Computed values

- In3AlCd2O8 (R-3m): MACE-MPA-0 (machine-learned potential) incompressibility 133 GPa
- AlV2Ti2N3 (P63/mmc): PET-OMAD-S (machine-learned potential) incompressibility 208 GPa
- In7P6As (Cm): PET-OMat-S (machine-learned potential) incompressibility 57 GPa
- PdCa3Ba (P63/mmc): DFT-PBEsol incompressibility 17 GPa
- Ca2AgInSe4 (I-42m): DFT-HSE06 incompressibility 38 GPa
- AlInO2 (I4mm): DFT-PBEsol incompressibility 110 GPa
- ZrNi8 (I4/mmm): EAM (force field) incompressibility 168 GPa
- Rh6Mn2B (Fm-3m): PET-OMat-S (machine-learned potential) incompressibility 216 GPa